[r²SCAN + SOC] SrMgAsBr (space group R-3m): valence spin splitting = 0.00 meV, valence spin splitting coefficient α = 0.00 eV Å, conduction spin splitting = 0.00 meV, conduction spin splitting coefficient α = 0.00 eV Å
[DFT (r2SCAN)] Cu₂IrSc₃ (space group P3̄m1) (remark: metallic, and in good metals electrons carry most of the heat): bulk over shear modulus = 2.50, longitudinal sound speed = 4.95 km/s, transverse sound speed = 2.53 km/s, mean sound speed = 2.83 km/s, Debye temperature = 329 K, minimum lattice thermal conductivity = 0.85 W/(m K)